Pd_4 supported on CH3-passivated Si(111), every top-layer Si atom capped by a single CH3, lowest-energy geometry found, no chemical reaction with the support by r2SCAN+rVV10 (remark: this method missed its lab check; may include a change of the surface itself; an atom lies within the surface; the lowest form lies wholly beneath the top layer; the flat form isn't level) => binding energy per atom against isolated adatoms (positive if bound) 0.32 eV
Ge(100)-(2×1), with one H on each dimer atom, Al atom (in C2H6Al; bonded to 2 C, and to Ge of the surface) of the adsorbed product of the step Ge-H* + AlMe3 → Ge-AlMe2* + CH4, coverage 0.78 per nm² by r2SCAN ΔSCF on r2SCAN+rVV10 geometries (remark: not checked against measurements; the product may have lower forms) => core-level Al 2p3/2 binding-energy shift (relative to Al bonded to 3 C in gaseous AlMe3) -1.32 eV, initial-state part of the Al 2p3/2 shift (relative to Al bonded to 3 C in gaseous AlMe3) 1.09 eV, final-state (screening) part of the Al 2p3/2 shift (relative to Al bonded to 3 C in gaseous AlMe3) -2.41 eV
ordered Mg0.5Zn0.5Se (space group P-4m2, no. 115), Bi substituting for Mg (BiMg), alloy with ordered site occupancies by r2SCAN+rVV10 => Bader charge of the Bi atom (defect charge +1) 1.11 e
monoclinic Ga2O3, complex of Fe substituting for Ga and Li substituting for Ga (FeGa–LiGa), global-minimum configuration found for each charge state by HSE06 (remark: its two charges lie on unlike sites or axes; not checked against measurements) => transition level above valence band (-1/-2) 1.77 eV, pressure coefficient of the transition level's height above the valence band (-1/-2) 33 meV/GPa, pressure coefficient of the transition level's depth below the conduction band (-1/-2) 13 meV/GPa
third transition state in the aqueous cleavage of the Si-H bond of SiH2(OH)-H by F⁻, 3 further explicit waters, etchant at 1 mol/L, associative path; at this point: H transfer by B3LYP-D4/C-PCM => Si-H distance (bond to the leaving group) 4.376 Å, magnitude of the imaginary frequency 344 cm-1
m-HfO2, complex of Sc substituting for Hf and Ta substituting for Hf (ScHf–TaHf), charge -1, spin 1/2, about C1 symmetry, nucleus: Ta with 7 O at 2.01 to 2.24 Å, part of the defect and with the most spin by DD-PBE0 on HSE06 geometries (remark: transition-metal guests' couplings missed their lab check; the orbital term is left out, and may be large; the isotropic part lacks core polarization) => axial ¹⁸¹Ta hyperfine coupling b (A∥ = a + 2b) -70.6 MHz
reaction 5 TiCpCl3(g) + 23 SiH4(g) → Ti5Si3(s) + 5 cyclo[CH(SiH3)CHCHCHCH](g) + 15 SiH3Cl(g) + 16 H2(g) by optB88-vdW//rev-vdW-DF2 (remark: this method missed its lab check, putting depositions too far uphill) => electronic reaction energy 7.25 eV, reaction free energy with each gas at 1 bar (200 °C) 2.04 eV, reaction free energy with each gas at 1 bar (300 °C) 1.06 eV, reaction free energy with each gas at 1 bar (400 °C) 0.01 eV
amorphous oxide of Ga and Zn in the atomic ratio 2:1, O atom (bonded to 2 Ga and 2 Zn; 3.18 Å from the defect) at an O vacancy holding one H (charge -1; as H on metal; the missing O was bonded to 2 Ga and 2 Zn; nearest metals Ga at 1.8 Å, Zn at 2.1 Å, Zn at 2.1 Å, Ga at 2.4 Å and Ga at 3.3 Å) by HSE06 on r2SCAN geometries (remark: such values missed their lab check; a learned potential made the glass; metals trap two of the electrons; includes a lasting rearrangement of the glass) => quadrupole coupling C_Q of ¹⁷O 2.36 MHz
MgO, complex of Na substituting for Mg and H at an interstitial site (Na_{Mg}–H_{i}), charge 0, Cs symmetry, local vibrational mode: the highest of 3, mainly a stretch of O-H by RPBE at r2SCAN's lattice => harmonic wavenumber 3490 cm-1
NH2/NH-terminated β-Si3N4(10-10) (4.5 NH2/nm², 4.5 NH/nm²), etch step (*N)Si(OH)3 + H2O(g) → *NH + Si(OH)4(g) (H2O breaking the last Si-N back bond, with a neighbouring group of the surface as the proton's relay; once the site has reacted with 2 H2O; the site also has a dative bond to *NH2), simulation cell of 1.32 nm² by r2SCAN+rVV10 (remark: other bonds change too) => highest occupied level of the slab (after the step, with any gaseous product gone, relative to vacuum) -4.77 eV, lowest unoccupied level of the slab (after the step, with any gaseous product gone, relative to vacuum) -0.77 eV, change in the cell's outward dipole (after the step, with any gaseous product gone, from the surface before the step) 0.19 e Å
hydroxylated bixbyite In2O3(111) (3.4 bridging OH nm⁻²), reaction O-H* + InBr3 → O-InBr2* + HBr (first ligand exchange), A = 1.78 nm² per surface cell by r2SCAN+rVV10 => zero-point correction to the adsorption energy before reaction 0.02 eV, zero-point correction to the reaction energy (from the separated reactants to the separated products) -0.14 eV
2H-MoS2 (space group P63/mmc, no. 194), complex of C substituting for S and Se substituting for S (CS–SeS), 2H stacking, experimental cell dimensions, defect charge 0, trigonal C3v configuration by PBEsol => mean distance from C to 3 Mo neighbours (for the defect's C) 2.014 Å
ZrSiO4 (space group I41/amd, no. 141), W substituting for Si (WSi) by r2SCAN => Bader charge of the W atom (defect charge +2) 3.00 e, Bader charge of the W atom (defect charge +1) 2.64 e, Bader charge of the W atom (defect charge 0) 2.31 e, Bader charge of the W atom (defect charge -1) 1.92 e, Bader charge of the W atom (defect charge -3) 1.44 e, Bader charge of the W atom (defect charge -4) 1.36 e
a-InGaZnO4 (cooling rate 3 K/ps), O atom (bonded to 1 In, 1 Ga and 1 Zn; 2.98 Å from the defect) at interstitial H (charge -1; as a hydroxyl; nearest metals Zn at 2.5 Å, In at 2.6 Å, In at 2.7 Å, In at 2.7 Å and In at 2.7 Å) by r2SCAN (remark: such values missed their lab check; a learned potential made the glass; metals trap two of the electrons, and in HSE06 such forms are almost never as stable as charge +1; includes a lasting rearrangement of the glass) => quadrupole coupling C_Q of ¹⁷O 5.27 MHz, field-gradient asymmetry η 0.79
hydroxylated α-Al2O3(0001) surface bearing 15.3 bridging OH per nm², reaction O-H* + (O)2GaEt* → (O)3Ga* + C2H6 (later ligand exchange; following O-H* + GaEt3 → O-GaEt2* + C2H6 and then O-H* + O-GaEt2* → (O)2GaEt* + C2H6; the grafted Ga is bonded to two O and one OH of the surface), in-plane supercell area of 1.37 nm² by RPBE//r2SCAN+rVV10 (remark: not checked against measurements) => reaction energy (to the separated products) 0.01 eV, reaction energy (to the adsorbed products, before desorption) 0.28 eV, desorption energy of the gaseous product -0.27 eV
amorphous oxide of In and Zn in the atomic ratio 5:1, O atom (neighbours Zn at 1.88 Å (which has 4 O), In at 2.02 Å (5 O), In at 2.08 Å (6 O); 3.49 Å from the defect) at an O vacancy (charge +2; the missing O was bonded to 4 In; nearest metals In at 2.3 Å, In at 2.7 Å, In at 2.7 Å, In at 2.9 Å and In at 3.5 Å) by r2SCAN (remark: not checked against measurements; a learned potential made the glass; includes a lasting rearrangement of the glass; without the cell's charged background, about 0.2 eV higher per unit of positive charge; with the core hole its sign may differ) => initial-state O 1s binding-energy shift (relative to its element's mean in the defect-free film) -0.25 eV, initial-state O 1s binding-energy shift (relative to the same atom without the defect) -0.64 eV
Sn-doped t-Hf0.5Zr0.5O2 (P42/nmc, 6.25% Sn on cation sites), on a (111) polar-phase template at -2% epitaxial strain, in its own energetically favored orientation, one Hf15Zr15Sn2O64 quasirandom configuration by r2SCAN+rVV10 (remark: the tetragonal cell is distorted, and is tetragonal only on average) => mean Born effective charge of Sn 4.46 e, mean Born effective charge of Hf 5.12 e, mean Born effective charge of Zr 5.23 e, mean Born effective charge of O -2.57 e
the reaction Rh(EtCp)(chd)* → Rh(cyclo[C(CHCH3)CHCHCHCH])(chd)* + H* on Rh(211) precovered with 11.2 H per nm², 1.78 nm² cell, chd: 1,3-cyclohexadiene by rev-vdW-DF2 (remark: this method missed its lab check on clean surfaces' barriers) => activation barrier from the adsorbed reactant 0.54 eV, energy of the transition state relative to the gas-phase reactant -2.32 eV
C_Si near the nitrided SiO2/4H-SiC(11-20) interface, in 4H-SiC at 2.3 Å from interface 1, a (3C, 1N)-coordinated site by HSE06 (remark: one site in one model; one charge is only metastable; this method missed its lab check) => transition level above valence band of amorphous SiO2 (0/-1) 5.98 eV, transition level below conduction band of amorphous SiO2 (0/-1) 1.49 eV, transition level above valence band of 4H-SiC (0/-2) 3.40 eV, transition level below conduction band of 4H-SiC (0/-2) -0.27 eV, transition level above valence band of amorphous SiO2 (0/-2) 5.94 eV, transition level below conduction band of amorphous SiO2 (0/-2) 1.53 eV
initially bare α-quartz SiO2(0001), closed by siloxane bridges, after replacing 7.0 O per nm² by S, surface area of 1.44 nm² per cell by RPBE//r2SCAN+rVV10 => shift of the vacuum level from the unmodified surface (against the potential deep in the slab) 0.03 eV
the third intermediate in the aqueous cleavage of the Ta-O bond of TaO(OH)2-OTaO(OH)2 (a cluster model of Ta2O5) by HO2⁻ (keeping its O-O bond), 3 further explicit waters, etchant at 1 mol/L, a path on which the metal first binds the new group; at this point: with the bond whole and a new group other than water on the metal by ωB97M-V/SMD//B3LYP-D4 => Ta-O Wiberg bond order (bond to the leaving group) 0.86
Ru (space group P63/mmc, no. 194), Cu randomly substituted for Ru, 12.0 defects per 100 lattice sites by PBEsol => root-mean-square displacement of the atoms from their lattice sites 0.03 Å, largest principal strain against the perfect crystal at equal volume (in any cell, uncertain by up to 2 points) 0.4 %
gadolinium-doped HfO2 in the polar Pca2_1 phase, Gd on 12.5% of cation sites with compensating V_O on 3.12% of O sites, uniform cation-plane-crossing switching path through Pbcm (oxygen crosses), (111) film, ε_biax = -2%, one quasirandom Hf28Gd4O62 cell by HSE06 on r2SCAN+rVV10 geometries (remark: 4f levels left out) => theoretical band gap (at the transition state) 4.79 eV
m-ZrO2, In substituting for Zr (InZr), charge 0, spin 1/2, about C1 symmetry, nucleus: In with 6 O at 2.10 to 2.36 Å, part of the defect, 2.5 Å from the atom with the most spin by r2SCAN on HSE06 geometries (remark: a lower, rearranged state exists; the isotropic part lacks core polarization) => isotropic ¹¹⁵In hyperfine coupling a -122 MHz, axial ¹¹⁵In hyperfine coupling b (A∥ = a + 2b) 2.07 MHz
gas-phase dissociative ionization e⁻ + Pt(CO)3(CNMe) → Pt(CO)2(CNMe)⁺ + CO + 2 e⁻, CNMe: methyl isocyanide by PBE0-D3(BJ)//ωB97X-D3(BJ) (remark: not checked against measurements) => thermochemical threshold energy at 0 K 8.20 eV
solid Ga(CH2SiMe3)3 (CH2SiMe3 has SMILES C[Si](C)(C)[CH2-]), hypothetical molecular crystal built by substitution into the In analogue's structure, P-1, 2 f.u. per primitive cell by PBE0-D4//rev-vdW-DF2 (remark: the same calculation in rev-vdW-DF2 missed its lab check on differences between like compounds) => sublimation enthalpy at 298 K 93.3 kJ/mol
F⁻-induced Ti–O bond scission in the TiO2 model cluster Ti(OH)3-OTi(OH)3 in water, 6 additional explicit waters, etchant concentration 1 mol/L, via initial coordination of the entering group to the metal by ωB97M-V/SMD//B3LYP-D4 (remark: this method missed its lab check; the metal has fewer neighbors than in many solids, so may react far more easily than its film; the metal may hold too few waters; ωB97M-V's barriers on metals are below measured ones; forms with a further bridge, which can be much lower, were left out) => gas-phase electronic part of the Gibbs energy barrier at 25 °C 104.4 kJ/mol, continuum solvation part of the Gibbs energy barrier at 25 °C -65.5 kJ/mol, zero-point part of the Gibbs energy barrier at 25 °C -3.0 kJ/mol, thermal enthalpy part of the Gibbs energy barrier at 25 °C -0.4 kJ/mol, entropic (-TΔS) part of the Gibbs energy barrier at 25 °C 0.7 kJ/mol
rutile GeO2 (space group P42/mnm, no. 136), Cu substituting for Ge (CuGe), charge +1, spin 2, about C2v symmetry, nucleus: Cu with 6 O at 1.90 to 1.98 Å, part of the defect and with the most spin by DD-PBE0 on HSE06 geometries (remark: transition-metal guests' couplings missed their lab check; much of the isotropic part may be the PAW potential's error; the orbital term is left out, and may be large) => isotropic ⁶³Cu hyperfine coupling a -160 MHz
AlSc (space group Pm-3m, no. 221), Li diffusion by exchange with a vacancy, substitutional on the Sc site, paired with V_Sc by optB86b-vdW on r2SCAN geometries (remark: the same calculation in r2SCAN missed its lab check; the whole cell distorts, so it may depend on the cell's size; an upper bound) => activation energy of diffusion at a fixed vacancy concentration 1.65 eV
amorphous oxide of In and Ga in the atomic ratio 1:2, O atom (bonded to 2 In and 2 Ga; 2.80 Å from the defect) at an O vacancy holding one H (charge +1; as H on metal; the missing O was bonded to 2 In and 1 Ga; nearest metals Ga at 1.7 Å, In at 2.1 Å, In at 2.3 Å, Ga at 3.4 Å and Ga at 3.5 Å) by LAK on r2SCAN geometries (remark: such values missed their lab check; a learned potential made the glass) => quadrupole coupling C_Q of ¹⁷O 4.41 MHz
one Sr atom on free-standing monolayer 1H-MoS2 with O in place of one S of the upper face by RPBE on r2SCAN+rVV10 geometries (remark: not checked against measurements; assumes that the spin changes freely) => barrier to pass through the sheet from where it lands (from above) 8.04 eV, barrier to pass through the sheet from where it lands (from below) 7.26 eV
amorphous indium gallium zinc oxide with an atomic ratio of In:Ga:Zn = 1:3:6, O atom (of those within 4 Å) whose 1s level changes most at an O vacancy (charge 0) by r2SCAN with a full core hole (remark: such values missed their lab check; a learned potential made the glass; some sites may ionize in a larger cell; some sites include a lasting rearrangement of the glass) => scatter (1σ) of the centroid of the O K-edge absorption (over 33 sites) 0.22 eV, centroid of the O K-edge absorption (over 528 to 548 eV, with 1 eV broadening, calibrated to ZnO's measured peak, mean over the 3 sites where it's bonded to 1 Ga and 2 Zn) 538.62 eV, centroid of the O K-edge absorption (over 528 to 548 eV, with 1 eV broadening, calibrated to ZnO's measured peak, mean over the 9 sites where it's bonded to 1 Ga and 3 Zn) 538.75 eV, centroid of the O K-edge absorption (over 528 to 548 eV, with 1 eV broadening, calibrated to ZnO's measured peak, mean over the 5 sites where it's bonded to 1 In, 1 Ga and 2 Zn) 538.61 eV, centroid of the O K-edge absorption (over 528 to 548 eV, with 1 eV broadening, calibrated to ZnO's measured peak, mean over the 3 sites where it's bonded to 1 In and 3 Zn) 538.47 eV